Relaxed structures from a DFT study of Ti on C's site at the Lomer edge dislocation in C (Fd-3m)

They can include metastable forms and reference structures, such as a clean host or a free molecule. Learned potentials proposed many of the starting structures, and made any amorphous part.

The defect in the dipole's cell (C559Ti, charge -1, net moment 1 μB), relaxed in r2SCAN:
560
Lattice="12.608 -12.6352 -1.2587 12.6073 12.6352 1.2585 0 0 10.0687" pbc="T T T"
C 12.619 -11.263 0.001
C 13.986 -10.375 0
C 11.484 -10.319 0.006
C 12.911 -7.66 0
C 15.445 -7.688 0
C 7.975 -7.566 0
C 10.437 -7.627 0
C 11.686 -6.754 0
C 14.189 -6.767 0
C 16.747 -6.787 0.001
C 6.722 -6.733 0
C 9.223 -6.738 0
C 5.482 -4.23 0
C 7.961 -4.23 0
C 10.394 -4.13 0
C 12.857 -4.067 0
C 15.403 -4.029 0
C 18.015 -4.012 0.018
C 20.644 -4.012 0.018
C 6.722 -3.432 -0.001
C 4.313 -3.303 0
C 9.131 -3.302 -0.001
C 11.549 -3.187 0
C 14.046 -3.142 -0.001
C 16.626 -3.077 -0.003
C 22.033 -3.077 -0.003
C 5.923 -0.847 -0.001
C 7.52 -0.847 -0.001
C 0.998 -0.465 0
C 3.502 -0.542 0
C 9.941 -0.542 0
C 12.446 -0.465 0
C 14.962 -0.405 0.004
C 23.697 -0.405 0.004
C 17.476 -0.246 0
C 21.183 -0.245 0
C 19.329 -3.179 0.103
C 19.329 -2.116 1.239
C 17.713 -1.168 1.243
C 20.946 -1.167 1.243
C 12.476 -12.153 1.259
C 14.069 -9.481 1.259
C 11.569 -9.431 1.26
C 12.871 -8.555 1.26
C 15.412 -8.6 1.259
C 10.402 -8.497 1.259
C 6.722 -5.898 1.258
C 9.222 -5.892 1.258
C 11.684 -5.872 1.258
C 14.187 -5.859 1.258
C 16.743 -5.866 1.267
C 19.329 -5.862 1.263
C 5.47 -5.065 1.258
C 7.974 -5.065 1.258
C 10.432 -5 1.258
C 12.903 -4.964 1.258
C 15.438 -4.945 1.259
C 18.011 -4.932 1.267
C 6.722 -2.623 1.258
C 4.379 -2.436 1.258
C 9.065 -2.436 1.258
C 11.459 -2.294 1.258
C 13.963 -2.247 1.259
C 16.557 -2.178 1.255
C 22.102 -2.178 1.255
C 5.637 -1.674 1.258
C 7.806 -1.674 1.258
C 3.319 -1.431 1.258
C 10.124 -1.431 1.258
C 12.592 -1.354 1.258
C 15.116 -1.298 1.259
C 23.543 -1.298 1.259
C 5.17 1.19 1.258
C 8.274 1.19 1.258
C 2.54 1.315 1.258
C 10.904 1.314 1.258
C 13.432 1.372 1.26
C 15.89 1.461 1.267
C 22.768 1.462 1.266
C 18.24 1.677 1.256
C 20.419 1.677 1.256
C 6.721 2.074 1.258
C 3.977 2.186 1.258
C 9.466 2.186 1.258
C 12.065 2.26 1.259
C 14.568 2.316 1.265
C 16.976 2.445 1.259
C 21.683 2.445 1.259
C 19.329 2.625 1.257
C 5.426 4.901 1.259
C 8.017 4.9 1.259
C 10.606 4.947 1.259
C 13.14 4.975 1.259
C 15.614 5.008 1.259
C 18.076 5.069 1.259
C 6.722 5.838 1.259
C 9.304 5.848 1.26
C 11.862 5.868 1.258
C 14.365 5.881 1.258
C 16.829 5.897 1.258
C 15.657 8.505 1.258
C 10.648 8.607 1.258
C 13.194 8.568 1.259
C 14.502 9.448 1.258
C 12.004 9.493 1.258
C 12.615 -11.266 2.516
C 13.984 -10.376 2.516
C 11.478 -10.326 2.516
C 12.911 -7.66 2.517
C 15.444 -7.69 2.519
C 7.975 -7.566 2.517
C 10.436 -7.627 2.517
C 11.686 -6.754 2.517
C 14.188 -6.767 2.517
C 16.744 -6.788 2.52
C 6.722 -6.733 2.517
C 9.222 -6.738 2.517
C 5.482 -4.229 2.517
C 7.962 -4.229 2.517
C 10.396 -4.13 2.517
C 12.861 -4.067 2.517
C 15.405 -4.03 2.516
C 18.008 -3.975 2.516
C 20.651 -3.976 2.516
C 6.722 -3.432 2.517
C 4.311 -3.302 2.517
C 9.132 -3.302 2.517
C 11.553 -3.187 2.517
C 14.055 -3.144 2.516
C 16.638 -3.085 2.516
C 22.021 -3.085 2.515
C 19.329 -2.991 2.521
C 5.923 -0.847 2.517
C 7.521 -0.847 2.517
C 0.99 -0.467 2.517
C 3.499 -0.543 2.517
C 9.944 -0.543 2.517
C 12.454 -0.467 2.517
C 14.984 -0.416 2.518
C 23.675 -0.415 2.518
C 17.59 -0.307 2.513
C 21.069 -0.307 2.513
C 5.001 0.313 2.517
C 8.442 0.313 2.517
C 2.397 0.429 2.517
C 11.046 0.429 2.517
C 13.576 0.482 2.517
C 16.082 0.562 2.519
C 22.577 0.563 2.519
C 18.525 0.845 2.513
C 20.134 0.846 2.513
C 6.722 2.997 2.517
C 4.043 3.09 2.517
C 9.401 3.09 2.517
C 11.982 3.155 2.517
C 14.482 3.204 2.519
C 16.915 3.309 2.517
C 21.744 3.309 2.517
C 19.329 3.433 2.517
C 5.408 3.969 2.517
C 8.035 3.969 2.517
C 10.639 4.035 2.517
C 13.18 4.08 2.518
C 15.649 4.138 2.517
C 18.088 4.233 2.517
C 20.57 4.233 2.517
C 16.829 6.744 2.517
C 9.308 6.77 2.525
C 11.864 6.776 2.517
C 14.367 6.763 2.517
C 15.618 7.635 2.517
C 8.04 7.703 2.526
C 10.613 7.691 2.518
C 13.148 7.671 2.517
C 14.591 10.342 2.517
C 12.088 10.388 2.517
C 13.458 11.281 2.517
C 12.476 -12.153 3.774
C 14.068 -9.482 3.774
C 11.569 -9.432 3.773
C 12.871 -8.556 3.773
C 15.41 -8.602 3.775
C 10.402 -8.497 3.774
C 6.722 -5.898 3.775
C 9.222 -5.891 3.775
C 11.684 -5.872 3.775
C 14.187 -5.859 3.775
C 16.747 -5.855 3.775
C 19.33 -5.848 3.775
C 5.469 -5.065 3.775
C 7.974 -5.065 3.775
C 10.433 -5 3.775
C 12.904 -4.963 3.775
C 15.44 -4.943 3.775
C 18.029 -4.904 3.775
C 6.722 -2.623 3.775
C 4.378 -2.436 3.775
C 9.066 -2.436 3.775
C 11.462 -2.294 3.775
C 13.97 -2.249 3.775
C 16.573 -2.181 3.775
C 22.086 -2.181 3.775
C 19.329 -2.074 3.775
C 5.637 -1.674 3.775
C 7.807 -1.674 3.775
C 3.318 -1.431 3.775
C 10.126 -1.431 3.775
C 12.597 -1.355 3.775
C 15.128 -1.301 3.775
C 23.53 -1.301 3.775
C 17.761 -1.184 3.775
C 20.898 -1.184 3.775
C 5.169 1.19 3.775
C 8.274 1.19 3.775
C 2.538 1.314 3.775
C 10.906 1.313 3.775
C 13.437 1.369 3.775
C 15.909 1.445 3.775
C 22.75 1.445 3.775
C 18.241 1.673 3.775
C 20.417 1.673 3.775
C 6.721 2.073 3.775
C 3.976 2.185 3.775
C 9.467 2.185 3.775
C 12.067 2.259 3.775
C 14.573 2.31 3.775
C 16.98 2.441 3.775
C 21.679 2.441 3.775
C 19.329 2.623 3.775
C 5.425 4.901 3.777
C 8.018 4.901 3.777
C 10.607 4.945 3.777
C 13.14 4.975 3.775
C 15.615 5.008 3.775
C 18.076 5.069 3.775
C 6.722 5.842 3.777
C 9.307 5.847 3.778
C 11.863 5.868 3.776
C 14.365 5.881 3.775
C 16.829 5.897 3.775
C 15.655 8.505 3.775
C 10.646 8.605 3.775
C 13.19 8.569 3.775
C 14.498 9.448 3.775
C 11.995 9.492 3.775
C 12.619 -11.264 5.032
C 13.985 -10.376 5.033
C 11.483 -10.32 5.027
C 12.91 -7.661 5.033
C 15.443 -7.69 5.031
C 7.975 -7.566 5.033
C 10.436 -7.627 5.033
C 11.686 -6.755 5.033
C 14.188 -6.768 5.033
C 16.744 -6.789 5.03
C 6.722 -6.733 5.033
C 9.222 -6.738 5.033
C 5.482 -4.229 5.034
C 7.962 -4.229 5.034
C 10.396 -4.13 5.033
C 12.861 -4.067 5.033
C 15.405 -4.03 5.034
C 18.008 -3.976 5.034
C 20.651 -3.976 5.034
C 6.722 -3.432 5.034
C 4.312 -3.302 5.034
C 9.132 -3.302 5.034
C 11.553 -3.187 5.033
C 14.055 -3.144 5.034
C 16.638 -3.085 5.034
C 22.021 -3.085 5.034
C 19.329 -2.992 5.029
C 5.923 -0.847 5.034
C 7.521 -0.847 5.034
C 0.99 -0.467 5.033
C 3.499 -0.543 5.033
C 9.944 -0.543 5.033
C 12.454 -0.467 5.033
C 14.984 -0.416 5.032
C 23.675 -0.415 5.032
C 17.59 -0.307 5.037
C 21.069 -0.307 5.037
C 5.001 0.313 5.034
C 8.442 0.313 5.034
C 2.397 0.429 5.033
C 11.046 0.429 5.033
C 13.576 0.482 5.033
C 16.082 0.562 5.031
C 22.577 0.562 5.031
C 18.525 0.845 5.037
C 20.134 0.846 5.037
C 6.722 2.997 5.034
C 4.042 3.089 5.034
C 9.401 3.089 5.034
C 11.983 3.153 5.033
C 14.482 3.203 5.031
C 16.915 3.309 5.033
C 21.744 3.309 5.033
C 19.329 3.433 5.033
C 5.408 3.968 5.034
C 8.035 3.968 5.034
C 10.641 4.033 5.033
C 13.18 4.079 5.032
C 15.649 4.138 5.033
C 18.088 4.233 5.033
C 20.57 4.233 5.033
C 16.829 6.744 5.033
C 9.304 6.78 5.034
C 11.864 6.776 5.034
C 14.367 6.763 5.033
C 15.618 7.635 5.033
C 8.022 7.731 5.033
C 10.611 7.692 5.034
C 13.147 7.672 5.034
C 14.588 10.341 5.034
C 12.081 10.387 5.034
C 13.454 11.28 5.034
C 12.482 -12.152 6.291
C 14.069 -9.481 6.292
C 11.569 -9.432 6.291
C 12.871 -8.556 6.292
C 15.412 -8.6 6.291
C 10.403 -8.496 6.292
C 6.722 -5.899 6.292
C 9.222 -5.892 6.292
C 11.684 -5.872 6.292
C 14.186 -5.86 6.292
C 16.743 -5.866 6.283
C 19.33 -5.862 6.287
C 5.47 -5.065 6.292
C 7.974 -5.065 6.292
C 10.432 -5 6.292
C 12.903 -4.964 6.292
C 15.438 -4.945 6.291
C 18.011 -4.933 6.282
C 6.722 -2.623 6.292
C 4.379 -2.436 6.292
C 9.065 -2.436 6.292
C 11.459 -2.294 6.292
C 13.963 -2.247 6.291
C 16.557 -2.178 6.295
C 22.101 -2.178 6.295
C 19.329 -2.116 6.31
C 5.637 -1.674 6.292
C 7.806 -1.674 6.292
C 3.319 -1.431 6.292
C 10.124 -1.431 6.292
C 12.592 -1.354 6.292
C 15.116 -1.298 6.291
C 23.543 -1.298 6.291
C 17.712 -1.168 6.307
C 20.946 -1.168 6.307
C 5.17 1.19 6.292
C 8.274 1.19 6.292
C 2.539 1.314 6.292
C 10.904 1.314 6.292
C 13.433 1.371 6.29
C 15.89 1.461 6.284
C 22.768 1.462 6.283
C 18.24 1.676 6.294
C 20.419 1.677 6.294
C 6.721 2.073 6.292
C 3.976 2.185 6.292
C 9.467 2.185 6.292
C 12.066 2.259 6.291
C 14.568 2.316 6.285
C 16.976 2.445 6.291
C 21.683 2.445 6.291
C 19.329 2.625 6.293
C 5.425 4.901 6.29
C 8.018 4.901 6.29
C 10.608 4.945 6.29
C 13.141 4.974 6.291
C 15.615 5.008 6.291
C 18.076 5.069 6.291
C 6.722 5.842 6.29
C 9.307 5.847 6.289
C 11.863 5.867 6.291
C 14.365 5.881 6.292
C 16.829 5.897 6.292
C 15.655 8.505 6.292
C 10.646 8.605 6.292
C 13.19 8.568 6.292
C 14.498 9.448 6.292
C 11.996 9.492 6.292
C 19.329 -3.181 7.446
C 16.747 -6.787 7.549
C 12.857 -4.067 7.55
C 18.015 -4.013 7.532
C 20.644 -4.013 7.532
C 14.962 -0.406 7.547
C 23.697 -0.405 7.546
C 13.569 0.483 7.549
C 16.054 0.589 7.528
C 22.605 0.59 7.527
C 14.483 3.203 7.549
C 16.913 3.311 7.55
C 21.746 3.311 7.55
C 5.408 3.969 7.55
C 8.035 3.969 7.55
C 10.639 4.035 7.55
C 9.308 6.769 7.542
C 8.04 7.703 7.541
C 10.613 7.69 7.55
C 12.088 10.388 7.55
C 12.62 -11.264 7.551
C 13.986 -10.375 7.551
C 11.482 -10.321 7.551
C 12.911 -7.66 7.551
C 15.445 -7.688 7.55
C 7.975 -7.566 7.551
C 10.437 -7.627 7.551
C 11.686 -6.754 7.551
C 14.189 -6.767 7.551
C 6.722 -6.733 7.551
C 9.223 -6.738 7.551
C 5.482 -4.23 7.551
C 7.961 -4.23 7.551
C 10.394 -4.13 7.55
C 15.403 -4.029 7.55
C 6.722 -3.432 7.551
C 4.313 -3.303 7.551
C 9.131 -3.303 7.551
C 11.549 -3.187 7.55
C 14.046 -3.142 7.551
C 16.626 -3.077 7.553
C 22.033 -3.077 7.553
C 5.923 -0.847 7.551
C 7.52 -0.847 7.551
C 0.998 -0.465 7.55
C 3.502 -0.542 7.551
C 9.941 -0.542 7.551
C 12.446 -0.465 7.55
C 17.476 -0.246 7.55
C 21.183 -0.245 7.55
C 5.002 0.313 7.551
C 8.442 0.312 7.551
C 2.4 0.429 7.55
C 11.044 0.429 7.55
C 18.5 0.851 7.556
C 20.159 0.851 7.556
C 6.722 2.997 7.55
C 4.043 3.09 7.55
C 9.4 3.09 7.55
C 11.982 3.154 7.55
C 19.329 3.436 7.55
C 13.18 4.079 7.55
C 15.648 4.139 7.55
C 18.087 4.234 7.55
C 20.571 4.235 7.55
C 16.829 6.743 7.55
C 11.865 6.776 7.55
C 14.367 6.763 7.55
C 15.618 7.635 7.55
C 13.148 7.671 7.55
C 14.591 10.341 7.55
C 13.458 11.281 7.55
C 12.482 -12.152 8.811
C 14.07 -9.48 8.81
C 11.569 -9.432 8.811
C 12.871 -8.556 8.81
C 15.412 -8.6 8.809
C 10.403 -8.496 8.81
C 6.722 -5.898 8.81
C 9.222 -5.892 8.81
C 11.684 -5.872 8.809
C 14.188 -5.858 8.809
C 16.75 -5.86 8.809
C 19.329 -5.862 8.809
C 5.47 -5.065 8.81
C 7.974 -5.065 8.81
C 10.432 -5 8.809
C 12.903 -4.963 8.809
C 15.441 -4.942 8.809
C 18.027 -4.928 8.809
C 6.722 -2.624 8.809
C 4.381 -2.437 8.809
C 9.063 -2.436 8.809
C 11.451 -2.293 8.809
C 13.936 -2.243 8.809
C 16.487 -2.147 8.809
C 22.172 -2.147 8.809
Ti 19.33 -1.783 8.807
C 5.638 -1.674 8.809
C 7.805 -1.674 8.809
C 3.323 -1.431 8.809
C 10.12 -1.431 8.809
C 12.581 -1.355 8.809
C 15.08 -1.305 8.809
C 23.579 -1.305 8.809
C 17.481 -1.037 8.809
C 21.179 -1.036 8.809
C 5.17 1.19 8.809
C 8.273 1.19 8.809
C 2.54 1.315 8.809
C 10.903 1.315 8.809
C 13.432 1.371 8.809
C 15.893 1.461 8.809
C 22.766 1.462 8.809
C 18.239 1.683 8.809
C 20.42 1.684 8.809
C 6.721 2.073 8.809
C 3.977 2.186 8.809
C 9.466 2.186 8.809
C 12.065 2.26 8.809
C 14.569 2.314 8.809
C 16.974 2.448 8.809
C 21.685 2.448 8.809
C 19.329 2.63 8.809
C 5.426 4.9 8.808
C 8.017 4.9 8.808
C 10.606 4.947 8.809
C 13.14 4.975 8.809
C 15.614 5.008 8.809
C 18.076 5.069 8.809
C 6.722 5.838 8.808
C 9.304 5.848 8.808
C 11.862 5.868 8.809
C 14.365 5.881 8.809
C 16.828 5.897 8.809
C 15.657 8.505 8.809
C 10.648 8.607 8.809
C 13.194 8.568 8.808
C 14.502 9.448 8.809
C 12.004 9.493 8.809
C 5.002 0.313 10.068
C 8.442 0.313 10.068
C 2.4 0.429 10.069
C 11.043 0.43 10.069
C 13.569 0.483 10.07
C 16.054 0.589 10.091
C 22.605 0.59 10.091
C 18.5 0.851 10.063
C 20.159 0.851 10.063
C 6.722 2.997 10.068
C 4.043 3.09 10.068
C 9.4 3.09 10.068
C 11.982 3.155 10.068
C 14.482 3.203 10.07
C 16.913 3.311 10.069
C 21.746 3.312 10.069
C 19.329 3.436 10.068
C 5.408 3.969 10.068
C 8.035 3.969 10.068
C 10.639 4.035 10.068
C 13.18 4.079 10.069
C 15.648 4.139 10.069
C 18.087 4.235 10.069
C 20.571 4.235 10.069
C 16.829 6.744 10.068
C 9.301 6.776 10.068
C 11.863 6.777 10.068
C 14.367 6.763 10.068
C 15.619 7.635 10.068
C 8.024 7.707 10.068
C 10.61 7.693 10.068
C 13.148 7.672 10.068
C 14.599 10.342 10.068
C 12.115 10.393 10.068
C 13.47 11.28 10.068
